DFT results

Calculations on Nb_Al at the 60° 1/2⟨110⟩ dislocation in Al in Fm-3m (dislocation with b = 1/2⟨110⟩ lying along ⟨110⟩ in the (111) slip plane, defect–image distance 8.5 Å along the line) with DFT (PBEsol) yield a nearest-neighbor distance of Nb at the dislocation core of 2.71 Å, a Löwdin atomic charge of Nb at the dislocation core of 0.10 e, a separation between the most favourable binding site and the centre of the dislocation core of 1.0 Å and an excess Voronoi volume of the lowest-energy site, evaluated in the undecorated dislocation core of -1.8 %.